| Formula | Space group | Functional | Formation energy per atom [eV per atom] |
|---|---|---|---|
| Au₃Sn₄ | C2/m, No. 12 | r2SCAN | -0.10 |